[r2SCAN on r2SCAN+rVV10 geometries] CH₃-functionalized α-cristobalite SiO₂(101) with 4.9 Si–CH₃ sites/nm², O atom (in O3; bonded to O, and to C of the surface) of reacted O3 (turned into CH3O3 (with CH3 from the slab, on Si)), θ = 0.61 nm⁻² (remark: other products may be lower; less sure, as electrons probably drifted into a level that the hole pulls down): final-state partial charge on O from Bader analysis, including the charge of the core hole = -0.30 e, Bader electrons gained by the adsorbate upon core-hole creation (overestimates the charge transfer) = 0.36
[r2SCAN on r2SCAN+rVV10 geometries] amorphous HfO₂ with 6.7 OH groups/nm², surface O atom (bonded to Hf, and to Mo of the adsorbate; accepting an H bond from O; level with the adsorbate-free surface's top heavy atom) beside reacted MoOCl4 (split into Cl3MoO (on O) and Cl (on Hf)), θ = 0.84 nm⁻² (remark: one small patch, and a learned potential made the glass; other products may be lower): atoms-in-molecules (AIM) charge on O in the ground state = -1.08 e, final-state partial charge on O from Bader analysis, including the charge of the core hole = -0.72 e
[r2SCAN on r2SCAN+rVV10 geometries] bare RuAl(110), O atom (bonded to C, and to Ru of the surface; O-C 1.24 Å, O-surface Ru 2.17 Å; one of 3 alike) of intact adsorbed W(CO)6, coverage 1.00 per nm² (remark: at best metastable, as a reacted form is lower): atoms-in-molecules (AIM) charge on O in the ground state = -1.12 e, final-state partial charge on O from Bader analysis, including the charge of the core hole = -0.76 e, Bader electrons gained by the adsorbate upon core-hole creation (overestimates the charge transfer) = 0.89, range (max − min) of O 1s shifts over like atoms in the initial-state approximation = 0.18 eV
[r2SCAN] InGaZnO₄ [#10], complex formed by silicon at the gallium position and magnesium at the zinc position, Ga and Zn ordered in rows, charge +1, atom: O with 1 Si at 1.63 Å, 1 Mg at 2.01 Å and 1 Zn at 2.05 Å, 1.6 Å from the defect: QTAIM atomic charge of O in the ground state = -1.57 e, defect-induced change in the Bader charge on oxygen = -0.27 e
[r2SCAN on r2SCAN+rVV10 geometries] hydroxylated anatase TiO₂(001) slab with 4.7 terminally bound OH per nm² of surface, surface O atom (bonded to Ti, and to Zn of the adsorbate; accepting an H bond from O; 0.1 Å below the adsorbate-free surface's top heavy atom) beside the adsorbed product of the step O-H* + ZnEt2 → O-ZnEt* + C2H6, θ = 0.78 nm⁻² (remark: the real surface's full reconstruction is left out; the product may have lower forms): atoms-in-molecules (AIM) charge on O in the ground state = -1.12 e, final-state partial charge on O from Bader analysis, including the charge of the core hole = -0.71 e
[r2SCAN] TiN(001)/monoclinic HfO₂(010)/TiN(001) capacitor with excess oxygen (3.7 atoms/nm²), O atom (bonded to 4 Hf at 2.09 to 2.50 Å; 4.6 Å into the monoclinic HfO2(010) from the electrode's outer plane) in a stack (remark: one small model of the interface): oxygen net charge from Bader partitioning of the ground-state density = -1.38 e, electron gain on the core-hole atom in bands within about 1 eV of the Fermi level = 0.00
[r2SCAN on r2SCAN+rVV10 geometries] TiN(100) (clean surface), O atom (bonded to H and C, and to Ti of the surface; donating an H bond to O) of intact adsorbed acetylacetone (enol), θ = 0.86 nm⁻²: atoms-in-molecules (AIM) charge on O in the ground state = -1.23 e, final-state partial charge on O from Bader analysis, including the charge of the core hole = -0.80 e, Bader electrons gained by the adsorbate upon core-hole creation (overestimates the charge transfer) = 0.49
[r2SCAN on r2SCAN+rVV10 geometries] clean surface of Al₂O₃ in the amorphous phase, surface O atom (bonded to 2 Al, and to Hf of the adsorbate; 0.2 Å above the adsorbate-free surface's top heavy atom; one of 2 alike) beside intact adsorbed HfCl4, θ = 0.90 nm⁻² (remark: one small patch, and a learned potential made the glass; at best metastable, as a reacted form is lower): atoms-in-molecules (AIM) charge on O in the ground state = -1.53 e, final-state partial charge on O from Bader analysis, including the charge of the core hole = -0.89 e, range (max − min) of O 1s shifts over like atoms in the initial-state approximation = 0.17 eV
[r2SCAN] m-ZrO₂, palladium at the zirconium position, defect charge of -2: 2-atom average QTAIM charge for the lower-valued of 2 kinds of O site 2.0 Å from the defect centre = -1.24 e, average Bader charge of 2 O atoms 2.0 Å from the defect center (higher-valued of 2 types at that distance) = -1.17 e, q_Bader(Zr) for one atom 2.9 Å from the defect center = 2.63 e, partial charge q from Bader analysis of one O atom 3.0 Å away from the defect center, the lower in signed value of 2 types there = -1.29 e, Bader charge on a single O atom at 3.0 Å from the defect centre, the higher of 2 distinct values there = -1.23 e, average net Bader charge of 2 oxygen atoms at a distance of 3.1 Å from the defect centre = -1.31 e
[r2SCAN on r2SCAN+rVV10 geometries] a-Si₃N₄ surface at coverages of 4.3 nm⁻² for NH₂ and 4.3 nm⁻² for NH, O atom (bonded to Ru) of intact adsorbed RuO4, θ = 0.86 nm⁻² (remark: one small patch, and a learned potential made the glass; the surface is metastable, as it has a lower form; a bond of the surface opens): atoms-in-molecules (AIM) charge on O in the ground state = -0.57 e, spin magnetic moment localised on the oxygen site in the ground state (GS) = -0.37 μB
[r2SCAN on r2SCAN+rVV10 geometries] bare NiSi(010), in the setting Pnma, whose b is the shortest axis, O atom (bonded to H and C, and to Ni of the surface) of intact adsorbed acetic acid, coverage 0.89 per nm² (remark: the thin slab distorts; the surface is metastable, as it has a lower form; at best metastable, as a reacted form is lower): atoms-in-molecules (AIM) charge on O in the ground state = -1.16 e, final-state partial charge on O from Bader analysis, including the charge of the core hole = -0.77 e, Bader electrons gained by the adsorbate upon core-hole creation (overestimates the charge transfer) = 0.45
[r2SCAN] monoclinic Ga₂O₃, complex formed by an oxygen interstitial and tin at the gallium position, net charge -1, O and Ga sites with O–Ga bond lengths of 1.84–1.94 Å (×3) and 1.94–2.07 Å (×6) respectively: q_Bader(O) for one atom 5.4 Å from the defect center = -1.30 e, q_Bader(O) for one atom 6.1 Å from the defect center = -1.30 e
[r2SCAN] Al [#225], interstitial oxygen atom, most stable position, O coordination: 4 Al: partial charge on oxygen from Bader analysis = -1.85 e, volume of the O atom's Bader basin = 12.4 Å^3
[r2SCAN on r2SCAN+rVV10 geometries] clean Rh(111), O atom (in C4MoO4; bonded to C; O-C 1.14 Å; one of 2 alike) of reacted Mo(CO)6 (split into C4MoO4 (on Rh) and 2 × CO (on Rh)), θ = 1.01 nm⁻² (remark: other products may be lower; a charge-transfer final state, so the main line may lie higher): final-state partial charge on O from Bader analysis, including the charge of the core hole = -0.72 e, Bader electrons gained by the adsorbate upon core-hole creation (overestimates the charge transfer) = 0.90
[r2SCAN] amorphous Al2O3 between Mo(110) electrodes with 6.2 more O per nm², O atom (bonded to 3 Al at 1.76 to 2.03 Å; 2.7 Å from the defect's centre; 5.3 Å into the amorphous Al2O3 from the electrode's outer plane) at interstitial O (3.5 Å into the amorphous Al2O3 from the electrode's outer plane) in a stack (remark: one small model of the interface; the stack has a lower, rebuilt form; includes a wider rearrangement of the stack): oxygen net charge from Bader partitioning of the ground-state density = -1.71 e, electron gain on the core-hole atom in bands within about 1 eV of the Fermi level = 0.00
[r2SCAN on r2SCAN+rVV10 geometries] (2×2) phase of fcc-site O on Ir(111) at 1/4 ML coverage, O atom (in C5MoO5; bonded to C and Mo; one of 2 alike) of reacted Mo(CO)6 (split into C5MoO5 (on Ir and O) and CO (on Ir)), θ = 0.98 nm⁻² (remark: other products may be lower): atoms-in-molecules (AIM) charge on O in the ground state = -1.15 e, final-state partial charge on O from Bader analysis, including the charge of the core hole = -0.73 e, Bader electrons gained by the adsorbate upon core-hole creation (overestimates the charge transfer) = 0.95, range (max − min) of O 1s shifts over like atoms in the initial-state approximation = 0.26 eV
[r2SCAN] tetragonal SrTiO3 [I4/mcm], vacancy of O next to a vacancy of Ti, charge -2, on the O site with 2 Ti at 1.96 Å and 4 Sr at 2.67 to 2.85 Å: average net Bader charge of 2 oxygen atoms at a distance of 3.2 Å from the defect centre = -1.33 e, q_Bader(O) for one atom 3.3 Å from the defect center = -1.34 e, q_Bader(O) for one atom 3.4 Å from the defect center = -1.35 e, average net Bader charge of 2 strontium atoms at a distance of 3.8 Å from the defect centre = 1.62 e, q_Bader(Ti) for one atom 3.9 Å from the defect center = 2.25 e, average net Bader charge of 3 titanium atoms at a distance of 4.0 Å from the defect centre = 2.25 e
[r2SCAN] bixbyite In2O3 [Ia-3], N on O's site, charge -1, atom: O with 4 In at 2.14 to 2.30 Å, 2.9 Å from the defect: QTAIM atomic charge of O in the ground state = -1.29 e, defect-induced change in the Bader charge on oxygen = 0.00 e
[r2SCAN on r2SCAN+rVV10 geometries] clean Cu(111), O atom (in C3H9GeO3; bonded to C and Ge) of reacted Ge(OMe)4 (split into C3H9GeO3 (on Cu) and CH3O (on Cu)), θ = 1.14 nm⁻² (remark: other products may be lower): atoms-in-molecules (AIM) charge on O in the ground state = -1.18 e, final-state partial charge on O from Bader analysis, including the charge of the core hole = -0.71 e, Bader electrons gained by the adsorbate upon core-hole creation (overestimates the charge transfer) = 0.62
[r2SCAN] added oxygen atom in amorphous Ta₄N, one structural model, bottleneck (highest saddle) of the easiest percolating pathway, distances to Ta: 1.99, 2.00, 2.09 Å (remark: a learned potential made the glass): O net atomic charge (Bader partitioning) = -1.30 e, approximate V̄_O per atom = 9.1 Å^3, maximum host-atom displacement (Ta atom) = 0.59 angstrom
[r2SCAN] tetragonal GeO₂, zirconium at the germanium position, defect charge of 0: average net Bader charge of 6 oxygen atoms at a distance of 2.0 Å from the defect centre = -1.31 e, average net Bader charge of 2 germanium atoms at a distance of 2.9 Å from the defect centre = 2.60 e, average net Bader charge of 4 oxygen atoms at a distance of 3.3 Å from the defect centre = -1.30 e, average net Bader charge of 3 oxygen atoms at a distance of 3.5 Å from the defect centre = -1.29 e, average net Bader charge of 2 oxygen atoms at a distance of 5.2 Å from the defect centre = -1.29 e
[r2SCAN] Cu₂O [#224], interstitial hydrogen atom, defect charge of +1: q_Bader(O) for one atom 1.4 Å from the defect center = -1.10 e, q_Bader(Cu) for one atom 1.4 Å from the defect center = 0.45 e, q_Bader(O) for one atom 1.7 Å from the defect center = -1.23 e, q_Bader(Cu) for one atom 2.6 Å from the defect center = 0.57 e, average net Bader charge of 2 copper atoms at a distance of 2.7 Å from the defect centre = 0.53 e, average net Bader charge of 2 copper atoms at a distance of 3.0 Å from the defect centre = 0.52 e
[r2SCAN on r2SCAN+rVV10 geometries] hydroxylated wurtzite ZnO(0001) (5.6 bridging OH/nm²), surface O atom (bonded to 3 Zn, and to Zn of the adsorbate; 0.1 Å below the adsorbate-free surface's top heavy atom) beside the adsorbed product of the step O-ZnEt* + O3 → O-Zn(OOOEt)* (earlier: ZnEt2 binds at O-H and loses Et as C2H6), θ = 0.92 nm⁻² (remark: the slab has an unscreened polarization field; the product may have lower forms): atoms-in-molecules (AIM) charge on O in the ground state = -1.24 e, final-state partial charge on O from Bader analysis, including the charge of the core hole = -0.80 e
[r2SCAN on r2SCAN+rVV10 geometries] Ru(0001) with one hcp-bound O atom per four top-layer Ru atoms (2×2 periodicity), O atom (bonded to C and Si; one of 2 alike) of intact adsorbed Si(OEt)4, θ = 0.99 nm⁻² (remark: the hole is probably overscreened in this small cell): final-state partial charge on O from Bader analysis, including the charge of the core hole = -0.80 e, Bader electrons gained by the adsorbate upon core-hole creation (overestimates the charge transfer) = 0.31
[r2SCAN on r2SCAN+rVV10 geometries] pristine (110) facet of rutile-type SnO₂, surface O atom (bonded to 3 Sn; 2.6 Å below the surface's top heavy atom; one of 6 alike): atoms-in-molecules (AIM) charge on O in the ground state = -1.30 e, final-state partial charge on O from Bader analysis, including the charge of the core hole = -0.81 e
[r2SCAN on r2SCAN+rVV10 geometries] AlN(101̄0) (clean surface), O atom (in ClMoO2; bonded to Mo, and to Al of the surface) of the adsorbed product of the step MoO2Cl2 → MoO2Cl* + Cl*, θ = 1.08 nm⁻² (remark: the product may have lower forms): atoms-in-molecules (AIM) charge on O in the ground state = -1.23 e, final-state partial charge on O from Bader analysis, including the charge of the core hole = -0.77 e, Bader electrons gained by the adsorbate upon core-hole creation (overestimates the charge transfer) = 0.30